Calculated properties

formula, symmetry, functional, magnetic anisotropy energy density [MJ/m³], anisotropy energy E_ani [meV per magnetic atom]
V3RuIr2, P4/mmm, r2SCAN+SOC, 0.44, 0.11
Zr3Co2Rh, No. 123, r2SCAN+SOC, 0.0006, 0.0002